Compound	Symmetry	System	Method	Remark	Result	experiment
NiO	-	two-dimensional structure	PBEsol	-	density of states within about 0.4 eV of the Fermi energy 0.894 states/eV per atom; spin polarisation in the vicinity of the Fermi level -39.26 %; maximum local spin moment 0.818 Bohr magnetons	-
Ba2CdLa2O6	#139	-	vdW-DF-C09	-	density of states within about 0.4 eV of the Fermi energy 0.070 states/eV per atom	-
Pb6Si5C	P3m1	on the lattice of Sn6Si5C	r2SCAN	-	density of states within about 0.4 eV of the Fermi energy 0.378 states/eV per atom	-
CoNi4Si10	#71	-2.4% equibiaxial strain in (001)	PBEsol	-	density of states within about 0.4 eV of the Fermi energy 0.212 states/eV per atom; average in-plane stress (tensile positive) -7.714 GPa	-
HgS	#139	-	rev-vdW-DF2	-	density of states within about 0.4 eV of the Fermi energy 0.376 states/eV per atom; structural energy difference relative to the Cmcm form -96.45 meV atom⁻¹	-
Fe7O8	R-3m	-3% uniaxial strain along [0001]	PBEsol	doubtful	density of states within about 0.4 eV of the Fermi energy 0.801 states/eV per atom; energy difference ΔE with respect to the unstrained lattice 3.976 meV atom⁻¹; axial stress under uniaxial loading (tensile positive) -3.812 GPa	-
NbO4Zr	#31	-	MS2	-	density of states within about 0.4 eV of the Fermi energy 0.376 states/eV per atom	-
AgAu4CuSn6	#156	uniaxial [0001] strain of +0.5%	PBEsol	-	density of states within about 0.4 eV of the Fermi energy 0.341 states/eV per atom; axial stress under uniaxial loading (tensile positive) 0.667 GPa	-
HfMoSe4	P-3m1	+1.5% biaxial strain in the (0001) plane, other dimensions held	PBE+D3(BJ)	-	density of states within about 0.4 eV of the Fermi energy 0.185 states/eV per atom; energy difference ΔE with respect to the unstrained lattice 5.364 meV atom⁻¹; average in-plane stress (tensile positive) 2.716 GPa	-
Fe	I4/mmm	+4.5% shear strain between [100] and [001]	PBE	-	density of states within about 0.4 eV of the Fermi energy 1.290 states/eV per atom; maximum local spin moment 1.587 Bohr magnetons; energy difference ΔE with respect to the unstrained lattice 10.97 meV atom⁻¹; shearing stress 7.354 GPa	unstrained Fe (fcc, Fm-3m): ordered moment = 0.7 μB (for Fe, metastable fcc phase)
Al2Fe	#47	-	PBE	-	density of states within about 0.4 eV of the Fermi energy 0.516 states/eV per atom; maximum local spin moment 1.023 Bohr magnetons	-
Pd3As2Se2	C2/m	-	PBEsol	-	density of states within about 0.4 eV of the Fermi energy 0.390 states/eV per atom	-
NiPdSi2	#11	-	PBEsol	-	density of states within about 0.4 eV of the Fermi energy 0.284 states/eV per atom	-
Cu6SbAsSe8	Amm2	+1.5% biaxial strain in the (001) plane	PBEsol	-	density of states within about 0.4 eV of the Fermi energy 0.400 states/eV per atom; energy difference ΔE with respect to the unstrained lattice 1.970 meV atom⁻¹; average in-plane stress (tensile positive) 0.970 GPa	-
NiSi2Zr	#25	-	SCAN	-	density of states within about 0.4 eV of the Fermi energy 0.375 states/eV per atom	-
CoAu6Si	P4/mmm	on the lattice of CoPd6Si	PBEsol	-	density of states within about 0.4 eV of the Fermi energy 0.660 states/eV per atom; maximum local spin moment 1.166 Bohr magnetons	-
AgCd4GaO6	#10	-	PBE	doubtful	density of states within about 0.4 eV of the Fermi energy 0.128 states/eV per atom	-
AgFe5Ni4Pt2	#25	+1.5% [010]/[001] shear strain	TPSS	-	density of states within about 0.4 eV of the Fermi energy 0.770 states/eV per atom; spin polarisation in the vicinity of the Fermi level -49.42 %; maximum local spin moment 2.846 Bohr magnetons	-
Ag3Au2Ga2In5	#8	-	PBEsol	-	density of states within about 0.4 eV of the Fermi energy 0.324 states/eV per atom	-
CSTa2	#38	-	revPBE	doubtful: the average over energy may be far from the value at the Fermi level itself, and can even change the other way	density of states within about 0.4 eV of the Fermi energy 0.337 states/eV per atom	-
Hf5Si8Ta3	#25	using the Ta3Ti5Si8 cell parameters	PBE	-	density of states within about 0.4 eV of the Fermi energy 0.482 states/eV per atom	-
In9La2Mg	#164	+1.5% equibiaxial strain in (0001)	PBE	-	density of states within about 0.4 eV of the Fermi energy 0.545 states/eV per atom; energy difference ΔE with respect to the unstrained lattice 3.885 meV atom⁻¹; average in-plane stress (tensile positive) 1.405 GPa	-
CuMgO2	#99	using the MgSnO2 cell parameters	revTPSS	doubtful	density of states within about 0.4 eV of the Fermi energy 0.322 states/eV per atom	-
HfN6Ta3Ti2	#25	-	r2SCAN	-	density of states within about 0.4 eV of the Fermi energy 0.402 states/eV per atom	-
Co6CuRhTa4	#8	at a pressure of 4.5 GPa	r2SCAN	-	density of states within about 0.4 eV of the Fermi energy 1.068 states/eV per atom; spin polarisation in the vicinity of the Fermi level -9.20 %; maximum local spin moment 1.601 Bohr magnetons	-
MoNbSe8W2	#25	-	PBE+D3(BJ)	doubtful: the average over energy may be far from the value at the Fermi level itself, and can even change the other way	density of states within about 0.4 eV of the Fermi energy 0.264 states/eV per atom	-
BaNi8Sn2Zr	#65	uniaxial [100] strain of -0.75%	PBE	-	density of states within about 0.4 eV of the Fermi energy 0.944 states/eV per atom; energy difference ΔE with respect to the unstrained lattice 0.400 meV atom⁻¹; axial stress under uniaxial loading (tensile positive) -0.882 GPa	-
Au4Ga3In5	#215	-	r2SCAN	-	density of states within about 0.4 eV of the Fermi energy 0.315 states/eV per atom	-
Co2PtRuSi8	#10	-	PBEsol	-	density of states within about 0.4 eV of the Fermi energy 0.347 states/eV per atom	-
Mo3ReS7Te	Cm	-	PBE+D3(BJ)	-	density of states within about 0.4 eV of the Fermi energy 0.232 states/eV per atom	-
HfN2Zr	#51	-	PBEsol	-	density of states within about 0.4 eV of the Fermi energy 0.252 states/eV per atom; ΔE vs. P-6m2 order 3.412 meV atom⁻¹	-
Mo6PbS8	#148	-3% equibiaxial strain in (0001)	LDA	doubtful	density of states within about 0.4 eV of the Fermi energy 0.435 states/eV per atom	-